formula	space group	case	functional	remark	result
CoF2* → CoF* + F* on Co/Si-terminated CoSi(100)	-	-	r²SCAN+rVV10//rev-vdW-DF2	this method puts whole depositions too far uphill; the energy of spin polarization is rev-vdW-DF2's; the slab's lower magnetic state isn't used	ΔE_rxn (species adsorbed separately) -0.44 eV
gas-phase reaction In(OiPr) → In(OH) + propene	-	-	r²SCAN-D4//PBE0-D3(BJ)	not checked against measurements	ΔH_rxn at 298 K 63.8 kJ/mol
amorphous oxide of In and Zn in the atomic ratio 1:1	-	In atom (bonded to 5 O; 3.78 Å from the defect) at an O vacancy holding one H (charge +1; as H on metal; the missing O was bonded to 3 In and 1 Zn; nearest metals Zn at 1.9 Å, In at 2.2 Å, In at 2.6 Å, In at 2.7 Å and Zn at 2.7 Å)	r2SCAN	such values missed their lab check, which had only other elements; a learned potential made the glass; the sign means little, as η is near 1	¹¹⁵In quadrupole coupling C_Q (eQV_zz/h) 221 MHz; quadrupolar asymmetry parameter η_Q 0.90
gaseous InMe2(NMe2)	-	name: (dimethylamido)dimethylindium	ωB97M-V//ωB97X-D3(BJ)	-	energy change on structural relaxation of the cation after vertical ionization -0.50 eV
process e⁻ + Co(SiCl3)(CO)2 → Co(SiCl3)(CO)⁻ + CO (DEA, gas phase)	-	-	PBE0-D3(BJ)//ωB97X-D3(BJ)	not checked against measurements; a ground state's spin is unsure	thermochemical threshold E_th(0 K) -1.09 eV
polar Pca2₁ Hf0.5Zr0.5O2 containing Gd on 6.25% of cation sites together with compensating O-site vacancies on 1.56% of O sites	-	(001) film at -2% biaxial strain, one quasi-random Hf15Zr15Gd2O63 cell, single domain, axis 1 the long one and 3 along the polarization as counted from fluorite	r²SCAN+rVV10	not checked against measurements	piezoelectric tensor element e33 -1.04 C m⁻²; piezoelectric tensor element e31 -0.70 C m⁻²; piezoelectric tensor element e32 -1.80 C m⁻²; piezoelectric tensor element e15 0.00 C m⁻²; piezoelectric tensor element e24 0.78 C m⁻²
loss of Cl⁻ from NbFCl on gas-phase electron attachment to leave neutral NbF	-	-	B2GP-PLYP-D3(BJ)//ωB97X-D3(BJ)	not checked against measurements	thermochemical threshold E_th(0 K) 1.70 eV
ZnInGaO4	R3m	Co replacing Ga (Co_Ga), ordered model, neutral, 2 unpaired electrons, 1e20 defects/cm³, averaged over directions	r²SCAN + T-matrix and Boltzmann transport	this method missed its lab check; leaves out scattering by the defect's spin or reorientation; the real, disordered material conducts heat much less well	phonon thermal conductivity at 300 K with mean free paths limited to 20 nm by boundary scattering 5.64 W/mK; phonon thermal conductivity at 300 K with mean free paths limited to 100 nm by boundary scattering 10.2 W/mK; phonon thermal conductivity at 300 K with mean free paths limited to 1000 nm by boundary scattering 17.3 W/mK
Ru6 cluster on Pt(111)	-	lowest form found, unreacted with the surface	RPBE	the same calculation in r2SCAN+rVV10 missed its lab check	average adatom–adatom binding energy per atom of the cluster, isolated-adatom reference (positive = attractive) 0.69 eV; adatom detachment energy (one atom, final state an isolated adatom) 1.01 eV; energy per metal atom referenced to the bulk phase of the metal 1.22 eV; cluster binding energy per atom with respect to atoms in vacuum (> 0 if bound) 4.75 eV; energy to split into supported clusters of 4 and 2 atoms 1.29 eV; energy to split into supported clusters of 3 and 3 atoms 1.54 eV
gaseous SbMe3	-	name: trimethylantimony	binary-encounter-Bethe (BEB) theory on Hartree-Fock orbitals with an ωB97M-V threshold	not checked against measurements	electron-impact TICS at 10 eV 0.489 Å²; electron-impact TICS at 12 eV 1.26 Å²; electron-impact TICS at 15 eV 2.67 Å²; electron-impact TICS at 20 eV 5.93 Å²; electron-impact TICS at 30 eV 10.3 Å²; electron-impact TICS at 50 eV 13.4 Å²
hydroxylated (-111) surface of monoclinic HfO2 with 2.3 terminal and 2.3 bridging OH groups per nm²	-	O atom (bonded to C, and to Hf of the surface) of intact adsorbed CF3COOH, coverage 0.76 per nm²	HSE06 ΔSCF on r²SCAN+rVV10 geometries	its lab check passed, but had no case like this; at best metastable, as a reacted form is lower; a bond of the surface opens	O 1s core ionization energy (relative to the vacuum level of the surface with no adsorbate, calibrated using one experimental peak) 536.29 eV; O 1s CLS relative to the substrate component 1.10 eV
amorphous GaF3	-	reaction Ga* + 3 F* + 3 SiCl4(g) → Ga vacancy + GaCl3(g) + 3 SiFCl3(g) at a top Ga atom (originally bonded to 5 F), 1.39 nm² cell	HSE06-D3(BJ)//r²SCAN+rVV10	r2SCAN+rVV10 missed its lab check on which materials etch; one site of one small amorphous model	overall reaction energy, normalised to the number of atoms removed 0.13 eV
bare Co(0001) versus methylated amorphous SiO2 (a model of SiOCH), with 2.8 Si-CH3 and 1.4 OH per nm²	-	initial uptake of bis(ethylcyclopentadienyl)ruthenium with no inhibitor, precursor at 10 Pa	transition-state theory on rev-vdW-DF2//r²SCAN+rVV10 (no better than guessing on published processes)	this method missed its lab check on sticking probabilities; first steps on ideal surfaces, not a film's selectivity; one patch of a glass that a learned potential made; the limits are for a further step that takes 1 s or no time; the slab may have a lower form; this approach missed its lab check on selectivity; uptake on Co(0001) may be too high; uptake on SiOCH may be too high	lower bound on the orders of magnitude by which uptake is faster on Co(0001) than on SiOCH at 150 °C 18.7; upper bound for the uptake rate on Co(0001) relative to that on SiOCH, as log10, at 150 °C 21.6
amorphous H12Si108 (a-Si:H, 10 at.% H)	-	reaction Si-H + H2 → Si-H + H2 of one molecule with one Si-H bond, at one 1.5 Å bond picked as typical, with the attacked Si bonded to H at 1.50, Si at 2.38, Si at 2.39 and Si at 2.41 Å, and the leaving H to 1 Si	rev-vdW-DF2 on r²SCAN+rVV10 geometries	the same calculation in r2SCAN+rVV10 missed its lab check on reaction energies; a learned potential made the glass; some cells of the glass have a lower form; an exchange, so it measures only a rearrangement of the glass	E_products − E_reactants (free molecule and empty glass as reactants, byproduct removed to the gas phase) 0.00 eV
Y-substituted rutile TiO2 (8-f.u. supercell, 2 Y_Ti, 1 oxygen vacancy)	-	lowest arrangement found, (110) film at +2% biaxial strain, space group Imm2	DD-PBE0 on r²SCAN+rVV10 geometries	not checked against measurements; for one orientation of the dopants	theoretical VBM–CBM gap 4.04 eV
bare C54-TiSi2(001)	-	surface Ti atom (bonded to 8 Si, and to Br of the adsorbate; 0.1 Å above the adsorbate-free surface's top heavy atom) beside reacted HBr (split into Br (on Ti) and H (on Si and Ti)), coverage 0.64 per nm²	RPBE ΔSCF on r²SCAN+rVV10 geometries	its lab check passed, but had no case like this; the thin slab distorts; the surface is metastable, as it has a lower form; its calibration, in a metal, may not carry over; other products may be lower	binding energy of the Ti 2p3/2 photoemission line (zero at the Fermi level, calibrated using one measured line) 454.19 eV